{"formula": "MnFe2Ir4Ni5", "sg": "Pmmm", "xc": "PET-OMat-S (machine-learned potential)", "volume [Å3/atom]": 12.4}